Computed values

1. single magnesium atom on the (0001) face of ruthenium: r2SCAN+rVV10 (remark: the program warned about an electronic state) energy in the hcp hollow less that in the fcc hollow -0.018 eV